DFT results

- Sb-substituted InAs (F-43m, 1.56% Sb occupancy on the As site, 2.8×10²⁰ cm⁻³), periodic array of neutral dopants, at the undoped r2SCAN+rVV10 lattice, no spin-orbit coupling: LAK on r2SCAN geometries (remark: not checked against measurements) energy shift of the top of the valence band on doping, with the cores of the host atoms lined up 0.021 eV, band-unfolding weight of the VBM state 98 %, Sb character of the VBM 3.7 %, conduction-band shift ΔEc relative to the undoped crystal, aligned at the host cores 0.020 eV, unfolded spectral weight of the conduction band minimum 99 %, atom-projected weight of Sb at the conduction band edge EC 0.6 %
- Bi-substituted GaSb (F-43m, 3.12% Bi occupancy on the Sb site, 5.5×10²⁰ cm⁻³), periodic array of neutral dopants, at the undoped r2SCAN+rVV10 lattice, no spin-orbit coupling: LAK on r2SCAN geometries (remark: not checked against measurements) energy shift of the top of the valence band on doping, with the cores of the host atoms lined up 0.021 eV, band-unfolding weight of the VBM state 100 %, Bi character of the VBM 2.6 %, conduction-band shift ΔEc relative to the undoped crystal, aligned at the host cores -0.034 eV, unfolded spectral weight of the conduction band minimum 99 %, atom-projected weight of Bi at the conduction band edge EC 3.2 %
- crystalline Si3Ge (P-4m2) with 7.5×10²⁰ cm⁻³ of Se impurities at 2.08% Si-site occupancy, ordered alloy, periodic array of neutral dopants, site beside 2 Si and 2 Ge, at the undoped r2SCAN lattice, site symmetry mm2, no spin-orbit coupling: DFT (r2SCAN) (remark: not checked against measurements; another form is close in energy, and other methods may prefer it; its carriers are neither clearly free nor bound) energy shift of the top of the valence band on doping, with the cores of the host atoms lined up -0.101 eV, band-unfolding weight of the VBM state 96 %, Se character of the VBM 2.2 %, conduction-band shift ΔEc relative to the undoped crystal, aligned at the host cores -0.054 eV, unfolded spectral weight of the conduction band minimum 95 %, atom-projected weight of Se at the conduction band edge EC 2.3 %
- AlN (P63mc) with Se on 1.39% of the N sites (6.7×10²⁰ cm⁻³), periodic array of neutral dopants, at the undoped r2SCAN lattice, site symmetry m, no spin-orbit coupling: TASK on r2SCAN geometries (remark: not checked against measurements) energy shift of the top of the valence band on doping, with the cores of the host atoms lined up 0.019 eV, band-unfolding weight of the VBM state 77 %, Se character of the VBM 7.3 %, Ev(minority spin) − Ev(majority spin) 0.012 eV, conduction-band shift ΔEc relative to the undoped crystal, aligned at the host cores 0.002 eV, unfolded spectral weight of the conduction band minimum 86 %
- ZnSe (space group F-43m) doped with Al to 1.4×10²¹ cm⁻³ (6.25% substitution of Zn), periodic array of neutral dopants, at the undoped r2SCAN lattice, no spin-orbit coupling: DFT (r2SCAN) (remark: not checked against measurements) energy shift of the top of the valence band on doping, with the cores of the host atoms lined up -0.126 eV, band-unfolding weight of the VBM state 95 %, Al character of the VBM 0.2 %, conduction-band shift ΔEc relative to the undoped crystal, aligned at the host cores -0.107 eV, unfolded spectral weight of the conduction band minimum 100 %, atom-projected weight of Al at the conduction band edge EC 3.2 %
- La-doped In2O3 (Ia-3, 4.8×10²⁰ cm⁻³, 1.56% of In sites substituted), periodic array of neutral dopants, site beside 6 O, at the undoped r2SCAN lattice, site symmetry 2, no spin-orbit coupling: DFT (r2SCAN) (remark: not checked against measurements; another form is close in energy, and other methods may prefer it) energy shift of the top of the valence band on doping, with the cores of the host atoms lined up -0.009 eV, band-unfolding weight of the VBM state 98 %, La character of the VBM 1.2 %, conduction-band shift ΔEc relative to the undoped crystal, aligned at the host cores 0.059 eV, unfolded spectral weight of the conduction band minimum 97 %, atom-projected weight of La at the conduction band edge EC 0.2 %
- InAlP2 (P-4m2) with Cd on 3.12% of the Al sites (3.4×10²⁰ cm⁻³), ordered alloy, periodic array of neutral dopants, at the undoped r2SCAN lattice, no spin-orbit coupling: TASK on r2SCAN geometries (remark: not checked against measurements) energy shift of the top of the valence band on doping, with the cores of the host atoms lined up 0.065 eV, band-unfolding weight of the VBM state 90 %, Cd character of the VBM 2.0 %, conduction-band shift ΔEc relative to the undoped crystal, aligned at the host cores 0.026 eV, unfolded spectral weight of the conduction band minimum 98 %, atom-projected weight of Cd at the conduction band edge EC 0.2 %
- cubic SrTiO3:Ge (Pm-3m) with Ge_Ti on 3.7% of Ti sites, 6.2×10²⁰ cm⁻³, periodic array of neutral dopants, at the undoped r2SCAN lattice, no spin-orbit coupling: TASK on r2SCAN geometries (remark: not checked against measurements) energy shift of the top of the valence band on doping, with the cores of the host atoms lined up 0.008 eV, band-unfolding weight of the VBM state 100 %, Ge character of the VBM 0.0 %, conduction-band shift ΔEc relative to the undoped crystal, aligned at the host cores 0.018 eV, unfolded spectral weight of the conduction band minimum 86 %, atom-projected weight of Ge at the conduction band edge EC 0.0 %
- ZnO (P63mc) at a doping level of 2.6×10²¹ cm⁻³ (6.25% substitution of Zn by Ti), periodic array of neutral dopants, at the undoped r2SCAN lattice, site symmetry m, no spin-orbit coupling: HSE06 on r2SCAN geometries (remark: not checked against measurements; another form is close in energy, and other methods may prefer it) energy shift of the top of the valence band on doping, with the cores of the host atoms lined up -0.039 eV, band-unfolding weight of the VBM state 75 %, Ti character of the VBM 0.2 %, conduction-band shift ΔEc relative to the undoped crystal, aligned at the host cores -0.226 eV, unfolded spectral weight of the conduction band minimum 96 %, atom-projected weight of Ti at the conduction band edge EC 1.8 %
- diamond (Fd-3m) with Sb_C defects at a concentration of 2.8×10²¹ cm⁻³ (site fraction 1.56%), periodic array of neutral dopants, at the undoped r2SCAN lattice, no spin-orbit coupling: HSE06 on r2SCAN geometries (remark: not checked against measurements) energy shift of the top of the valence band on doping, with the cores of the host atoms lined up 0.142 eV, band-unfolding weight of the VBM state 88 %, Sb character of the VBM 7.8 %, conduction-band shift ΔEc relative to the undoped crystal, aligned at the host cores -0.266 eV, unfolded spectral weight of the conduction band minimum 95 %, atom-projected weight of Sb at the conduction band edge EC 11 %
- AlAs (space group F-43m) doped with O to 1.4×10²¹ cm⁻³ (6.25% substitution of As), periodic array of neutral dopants, at the undoped r2SCAN lattice, site symmetry 3m, no spin-orbit coupling: LAK on r2SCAN geometries (remark: not checked against measurements) energy shift of the top of the valence band on doping, with the cores of the host atoms lined up -0.048 eV, band-unfolding weight of the VBM state 79 %, O character of the VBM 1.1 %, Ev(minority spin) − Ev(majority spin) 0.025 eV, conduction-band shift ΔEc relative to the undoped crystal, aligned at the host cores 0.098 eV, unfolded spectral weight of the conduction band minimum 81 %
- cubic SrTiO3 (Pm-3m) with Cl on 4.17% of the O sites (2.1×10²¹ cm⁻³), periodic array of neutral dopants, at the undoped r2SCAN lattice, no spin-orbit coupling: HSE06 on r2SCAN geometries (remark: not checked against measurements; forms that distort the whole host were lower) energy shift of the top of the valence band on doping, with the cores of the host atoms lined up -0.070 eV, band-unfolding weight of the VBM state 96 %, Cl character of the VBM 3.6 %, conduction-band shift ΔEc relative to the undoped crystal, aligned at the host cores -0.016 eV, unfolded spectral weight of the conduction band minimum 85 %, atom-projected weight of Cl at the conduction band edge EC 1.1 %
- W-substituted R3m InGaZnO4 (Ga-site fraction 4%, dopant density 4.9×10²⁰ cm⁻³), crystal with Ga and Zn in separate layers, periodic array of neutral dopants, at the undoped r2SCAN lattice, site symmetry 3m, no spin-orbit coupling: TASK on r2SCAN geometries (remark: not checked against measurements; another form is close in energy, and other methods may prefer it) energy shift of the top of the valence band on doping, with the cores of the host atoms lined up -0.021 eV, band-unfolding weight of the VBM state 96 %, W character of the VBM 0.1 %, Ev(minority spin) − Ev(majority spin) 0.004 eV, conduction-band shift ΔEc relative to the undoped crystal, aligned at the host cores -0.015 eV, unfolded spectral weight of the conduction band minimum 99 %